First-principles data

When the gas-phase ligand exchange Nb(CH3)3Cl2 + Si2H6 → NbH(CH3)3Cl + SiH3SiH2Cl is calculated with transition-state theory with Eckart tunneling on ωB97M-V//ωB97X-D3(BJ) (remark: not checked against measurements), the high-pressure-limit log₁₀(reaction efficiency per collision) at 100 °C is -19.6, the high-pressure-limit log₁₀(reaction efficiency per collision) at 200 °C is -16.6, the high-pressure-limit log₁₀(reaction efficiency per collision) at 300 °C is -14.5 and the high-pressure-limit log₁₀(reaction efficiency per collision) at 400 °C is -13.1.
We ran transition-state theory with Eckart tunneling on ωB97M-V//ωB97X-D3(BJ) on the gas-phase abstraction Ru(cymene)(tmm) + H → Ru(cyclo[C(C(CH3)2)CHCHC(CH3)CHCH])(tmm) + H2 (cymene: p-cymene, tmm: trimethylenemethane) (remark: not checked against measurements) and found that its high-pressure-limit log₁₀(reaction efficiency per collision) at 100 °C is -4.5, its high-pressure-limit log₁₀(reaction efficiency per collision) at 200 °C is -4.1, its high-pressure-limit log₁₀(reaction efficiency per collision) at 300 °C is -3.7 and its high-pressure-limit log₁₀(reaction efficiency per collision) at 400 °C is -3.5.
When the reaction O-H* + Hf(OiPr)4 → O-Hf(OiPr)3* + iPrOH (Hf(OiPr)4 = tetraisopropoxohafnium) on non-crystalline TiO2 with 4.1 surface OH groups per square nanometer (10 Pa gas pressure, 1.46 nm² cell) is calculated with transition-state theory on optB88-vdW//r2SCAN+rVV10 (remark: r2SCAN+rVV10 missed its lab check on sticking probabilities; no saddle was found; one patch of a glass that a learned potential made; the path is probably at a poor site), the log10 of the reaction probability at 250 °C is 0.0.
We ran transition-state theory with Eckart tunneling on ωB97M-V//ωB97X-D3(BJ) on the gas-phase abstraction Rh(EtCp)(chd) + H → Rh(cyclo[C(CHCH3)CHCHCHCH])(chd) + H2 (chd: 1,3-cyclohexadiene) (remark: not checked against measurements) and found that its high-pressure-limit log₁₀(reaction efficiency per collision) at 100 °C is -4.3, its high-pressure-limit log₁₀(reaction efficiency per collision) at 200 °C is -3.9, its high-pressure-limit log₁₀(reaction efficiency per collision) at 300 °C is -3.5 and its high-pressure-limit log₁₀(reaction efficiency per collision) at 400 °C is -3.3.
When the vapor-phase abstraction reaction of InF3 with hydrogen atoms producing InF2 and HF is calculated with transition-state theory with Eckart tunneling on ωB97M-V//ωB97X-D3(BJ) (remark: overstated, as the saddle lies below the reactants), the high-pressure-limit log₁₀(reaction efficiency per collision) at 100 °C is -2.0, the high-pressure-limit log₁₀(reaction efficiency per collision) at 200 °C is -2.0, the high-pressure-limit log₁₀(reaction efficiency per collision) at 300 °C is -1.9 and the high-pressure-limit log₁₀(reaction efficiency per collision) at 400 °C is -1.9.
We ran transition-state theory with Eckart tunneling on ωB97M-V//ωB97X-D3(BJ) on the vapor-phase conversion of In(CH3)3 and SiH2Cl2 into In(CH3)2Cl and SiH2ClCH3 by exchange of ligands (remark: not checked against measurements) and found that its high-pressure-limit log₁₀(reaction efficiency per collision) at 100 °C is -16.6, its high-pressure-limit log₁₀(reaction efficiency per collision) at 200 °C is -14.4, its high-pressure-limit log₁₀(reaction efficiency per collision) at 300 °C is -12.9 and its high-pressure-limit log₁₀(reaction efficiency per collision) at 400 °C is -11.9.
When the reaction SiH3(NSi2H6) → SiH2(NSi2H6)* + H* at a full inhibitor layer of aniline (bound by aniline → C6H6N* + ½ H2; 2.0 per nm²) on clean W(110) surface (10 Pa gas pressure, 1.48 nm² cell) is calculated with transition-state theory on optB88-vdW//r2SCAN+rVV10 (remark: not checked against measurements; from a constrained structure, not a true saddle; with estimated vibrations), the log10 of the reaction probability at 250 °C is 0.0.
We ran transition-state theory on rev-vdW-DF2//r2SCAN+rVV10 on the reaction [C2H5O]* + MoCl5 → Cl* + [C2H5O]MoCl4 at a full inhibitor layer of ethanol (bound by EtOH → C2H5O* + ½ H2; 6.7 per nm²), less one molecule per cell, on bare (100) face of TiN (10 Pa gas pressure, 1.78 nm² cell) (remark: not checked against measurements; no saddle was found; the products lie above the transition state; with estimated vibrations) and found that its log10 of the reaction probability at 400 °C is 0.0.
We ran transition-state theory with Eckart tunneling on ωB97M-V//ωB97X-D3(BJ) on the gas-phase abstraction pathway from AlCl3 + CH3 to AlCl2 + CH3Cl and found that its high-pressure-limit log₁₀(reaction efficiency per collision) at 100 °C is -22.1, its high-pressure-limit log₁₀(reaction efficiency per collision) at 200 °C is -18.2, its high-pressure-limit log₁₀(reaction efficiency per collision) at 300 °C is -15.6 and its high-pressure-limit log₁₀(reaction efficiency per collision) at 400 °C is -13.8.
We ran transition-state theory with Eckart tunneling on ωB97M-V//ωB97X-D3(BJ) on the gas-phase ligand exchange Pt(MeCp)(CH3)3 + Si2H6 → PtH(MeCp)(CH3)2 + CH3SiH2SiH3 (remark: not checked against measurements; part of the path wasn't followed, so the barrier may be higher) and found that its high-pressure-limit log₁₀(reaction efficiency per collision) at 100 °C is -26.1, its high-pressure-limit log₁₀(reaction efficiency per collision) at 200 °C is -21.9, its high-pressure-limit log₁₀(reaction efficiency per collision) at 300 °C is -19.1 and its high-pressure-limit log₁₀(reaction efficiency per collision) at 400 °C is -17.1.
When the reaction OH* + MeSH → SMe* + H2O (MeSH = methanethiol) on non-crystalline Al2O3 with 7.2 surface OH groups per square nanometer (10 Pa gas pressure, 1.11 nm² cell) is calculated with transition-state theory on ωB97M-V//r2SCAN+rVV10 (remark: r2SCAN+rVV10 missed its lab check on sticking probabilities; no saddle was found; one patch of a glass that a learned potential made; the slab has a lower form), the log10 of the reaction probability at 250 °C is -8.0.
When the reaction MoOCl4 → MoOCl3* + Cl* on unpassivated a-HfO2 slab without adsorbates (10 Pa gas pressure, 1.19 nm² cell) is calculated with transition-state theory on rev-vdW-DF2//r2SCAN+rVV10 (remark: this method missed its lab check on sticking probabilities; an upper limit; no saddle was found; one patch of a glass that a learned potential made), the log10 of the reaction probability at 250 °C is 0.0.
We ran transition-state theory with Eckart tunneling on ωB97M-V//ωB97X-D3(BJ) on the gas-phase reaction HfI4 + HOSiH2OSiH2OH → Hf(OSiH2OSiH2OH)I3 + HI (path: proton relay through the neighboring OH; second reactant: a molecular model of a pair of neighbouring silanols; surface modeled: silica) (remark: not checked against measurements; the direct proton transfer may be lower; overstated, as the saddle lies below the reactants) and found that its high-pressure-limit log₁₀(reaction efficiency per collision) at 100 °C is -2.9, its high-pressure-limit log₁₀(reaction efficiency per collision) at 200 °C is -3.8, its high-pressure-limit log₁₀(reaction efficiency per collision) at 300 °C is -4.3 and its high-pressure-limit log₁₀(reaction efficiency per collision) at 400 °C is -4.7.
We ran transition-state theory with Eckart tunneling on ωB97M-V//ωB97X-D3(BJ) on the ligand-exchange reaction AlH(CH3)2 + SiH3N(CH3)2 → AlH(N(CH3)2)(CH3) + SiH3CH3 in the gas phase (remark: not checked against measurements; overstated, as the saddle lies below the reactants) and found that its high-pressure-limit log₁₀(reaction efficiency per collision) at 100 °C is -8.9, its high-pressure-limit log₁₀(reaction efficiency per collision) at 200 °C is -8.6, its high-pressure-limit log₁₀(reaction efficiency per collision) at 300 °C is -8.3 and its high-pressure-limit log₁₀(reaction efficiency per collision) at 400 °C is -8.1.
We ran transition-state theory on HSE06-D3(BJ)//r2SCAN+rVV10 on the reaction O-H* + HfCp(NMe2)3 → O-Hf(C5H5)(NMe2)2* + HNMe2 (HfCp(NMe2)3 = (cyclopentadienyl)tris(dimethylamido)hafnium) at a full inhibitor layer of trimethoxy(propyl)silane (bound by Si(nPr)(OMe)3 + H* → SiC5H13O2* + CH4O; 2.8 per nm²) on non-crystalline SiO2 with 4.1 surface OH groups per square nanometer (10 Pa gas pressure, 1.45 nm² cell) (remark: not checked against measurements; a higher saddle may lie on the way; no saddle was found; one patch of a glass that a learned potential made; the products lie above the transition state; the slab has a lower form; with estimated vibrations) and found that its log10 of the reaction probability at 250 °C is -34.1.
We ran transition-state theory on optB88-vdW//r2SCAN+rVV10 on the reaction [C4H9S]* + MoO2Cl2 → Cl* + [C4H9S]MoO2Cl at a full inhibitor layer of butanethiol (bound by BuSH + OH* → C4H9S* + H2O; 4.1 per nm²) on amorphous MoO3 with 4.1 OH/nm² (model of the native oxide on Mo) (10 Pa gas pressure, 1.46 nm² cell) (remark: not checked against measurements; no saddle was found; one patch of a glass that a learned potential made; the products lie above the transition state; with estimated vibrations) and found that its log10 of the reaction probability at 400 °C is -10.4.
We ran transition-state theory with Eckart tunneling on ωB97M-V//ωB97X-D3(BJ) on RhCl(CO)2 + HCOOH → Rh(HCOO)(CO)2 + HCl (gas-phase protonolysis) (remark: this method missed its lab check on rates; overstated, as the saddle lies below the reactants) and found that its high-pressure-limit log₁₀(reaction efficiency per collision) at 100 °C is -1.6, its high-pressure-limit log₁₀(reaction efficiency per collision) at 200 °C is -2.5, its high-pressure-limit log₁₀(reaction efficiency per collision) at 300 °C is -3.1 and its high-pressure-limit log₁₀(reaction efficiency per collision) at 400 °C is -3.5.
We ran transition-state theory with Eckart tunneling on ωB97M-V//ωB97X-D3(BJ) (ωB97X-V for some structures) on the gas-phase oxidative addition MoCp(CO)(NO) + H2O → MoHCp(OH)(CO)(NO) (remark: this method missed its lab check on rates; may be far slower at low pressure) and found that its high-pressure-limit log₁₀(reaction efficiency per collision) at 100 °C is -6.1, its high-pressure-limit log₁₀(reaction efficiency per collision) at 200 °C is -5.9, its high-pressure-limit log₁₀(reaction efficiency per collision) at 300 °C is -5.6 and its high-pressure-limit log₁₀(reaction efficiency per collision) at 400 °C is -5.4.
When the reaction MoCl5 → MoCl4* + Cl* at a full inhibitor layer of tris(dimethylamino)(methyl)silane (bound by SiMe(NMe2)3 → SiC5H15N2* + C2H6N*; 1.3 per nm²) on clean Mo(110) surface (10 Pa gas pressure, 1.54 nm² cell) is calculated with transition-state theory on optB88-vdW//r2SCAN+rVV10 (remark: not checked against measurements; an upper limit; the inhibitors move aside, over an unknown barrier; with estimated vibrations), the log10 of the reaction probability at 400 °C is -2.0.
We ran transition-state theory with Eckart tunneling on ωB97M-V//ωB97X-D3(BJ) on the gas-phase reaction HfCpCl3 + HOSiH2OSiH2OH → Hf(OSiH2OSiH2OH)Cl3 + CpH (path: direct proton transfer from the second OH; second reactant: a molecular model of a pair of neighbouring silanols; surface modeled: silica) (remark: not checked against measurements) and found that its high-pressure-limit log₁₀(reaction efficiency per collision) at 100 °C is -11.3, its high-pressure-limit log₁₀(reaction efficiency per collision) at 200 °C is -10.7, its high-pressure-limit log₁₀(reaction efficiency per collision) at 300 °C is -10.3 and its high-pressure-limit log₁₀(reaction efficiency per collision) at 400 °C is -10.0.
When GeH4 + HCOOH → GeH3OCHO + H2 (gas-phase protonolysis) is calculated with transition-state theory with Eckart tunneling on ωB97M-V//ωB97X-D3(BJ) (remark: this method missed its lab check on rates), the high-pressure-limit log₁₀(reaction efficiency per collision) at 100 °C is -25.4, the high-pressure-limit log₁₀(reaction efficiency per collision) at 200 °C is -20.8, the high-pressure-limit log₁₀(reaction efficiency per collision) at 300 °C is -17.8 and the high-pressure-limit log₁₀(reaction efficiency per collision) at 400 °C is -15.6.
We ran transition-state theory with Eckart tunneling on ωB97M-V//ωB97X-D3(BJ) on the gas-phase abstraction pathway from MoCl4 + SiH3 to MoCl3 + SiH3Cl (remark: not checked against measurements; in ωB97M-V at 300 °C it's limited by collisions, so only an upper bound; overstated, as the saddle lies below the reactants) and found that its high-pressure-limit log₁₀(reaction efficiency per collision) at 100 °C is 0.0, its high-pressure-limit log₁₀(reaction efficiency per collision) at 200 °C is 0.0, its high-pressure-limit log₁₀(reaction efficiency per collision) at 300 °C is -0.3 and its high-pressure-limit log₁₀(reaction efficiency per collision) at 400 °C is -0.7.
We ran transition-state theory on optB88-vdW//r2SCAN+rVV10 on the reaction HfCp(NMe2)3 → C11H22HfN3* + H* (by C-H scission; HfCp(NMe2)3 = (cyclopentadienyl)tris(dimethylamido)hafnium) at a full inhibitor layer of CF3COOH (bound by CF3COOH → C2O2F3* + ½ H2; 6.3 per nm²) on bare Ru(0001) (1.57 nm² cell, gas at 10 Pa) (remark: not checked against measurements; from a constrained structure, not a true saddle; the inhibitors move aside, over an unknown barrier; with estimated vibrations) and found that its log10 of the reaction probability at 250 °C is -52.3.
We ran transition-state theory with Eckart tunneling on ωB97M-V//ωB97X-D3(BJ) on the formation of Mo(OH)2Br2 from MoO2Br2 and H2 via gas-phase addition (remark: not checked against measurements; needs a change of spin, so may be far slower; may be far slower at low pressure; a path in another spin may be far faster) and found that its log10 P_rxn (per collision, singlet channel, T = 100 °C, high-pressure limit) is -31.4, its log10 P_rxn (per collision, singlet channel, T = 200 °C, high-pressure limit) is -26.7, its log10 P_rxn (per collision, singlet channel, T = 300 °C, high-pressure limit) is -23.0 and its log10 P_rxn (per collision, singlet channel, T = 400 °C, high-pressure limit) is -20.2.